[LDA (VWN)] PuGa3 (space group Pm-3m): electronic density of states near the Fermi level (within about 0.4 eV) = 1.110 states/eV per atom, maximum site-projected spin moment = 4.864 μB
[PBEsol] Zr3Bi2Sb (space group Cmcm), ε = -4.5% along [010], all other strain components zero: electronic density of states near the Fermi level (within about 0.4 eV) = 0.642 states/eV per atom, ΔE vs. the undeformed cell = 34.91 meV per atom, uniaxial stress (tension positive) = -11.19 GPa
[HSE06] HfMoZr4N6 (space group Pm), +1.2% [001] uniaxial strain: electronic density of states near the Fermi level (within about 0.4 eV) = 0.249 states/eV per atom
[vdW-DF-cx] NbVReMoB4 (space group Amm2), biaxially strained by +1% in the (100) plane: electronic density of states near the Fermi level (within about 0.4 eV) = 0.455 states/eV per atom
[PBEsol] YSi3 (space group I4/mmm): electronic density of states near the Fermi level (within about 0.4 eV) = 0.374 states/eV per atom, Voigt–Reuss–Hill shear modulus = 56.38 GPa, E_Hill = 141.9 GPa, elastic stiffness c11 = 164.1 GPa, elastic stiffness c12 = 61.13 GPa, elastic stiffness c13 = 62.61 GPa
[r²SCAN+rVV10] MnIrPt6 (space group I4/mmm), biaxially strained by -1.2% in the (001) plane: electronic density of states near the Fermi level (within about 0.4 eV) = 0.971 states/eV per atom, maximum site-projected spin moment = 4.255 μB
[optB88-vdW] In3B3N4As2 (space group Amm2) (remark: doubtful): electronic density of states near the Fermi level (within about 0.4 eV) = 0.190 states/eV per atom
[optB88-vdW] La8Pd2Se2S3O (space group C2/m), P = 1.5 GPa: electronic density of states near the Fermi level (within about 0.4 eV) = 0.628 states/eV per atom